DFT results

r²SCAN predicts that Sr2SnO2S2 (space group C2/m, monoclinic) has a S–neighbour distance averaged over the 2 closest atoms of 2.663 angstrom. r²SCAN predicts that KAlS2 (space group C2, monoclinic) has a S–neighbour distance averaged over the 2 closest atoms of 2.253 angstrom. rVV10 gives Ge2Te2SSe (space group Cm) a S–neighbour distance averaged over the 2 closest atoms of 2.304 angstrom and a Te–neighbour distance averaged over the 2 closest atoms of 2.643 angstrom.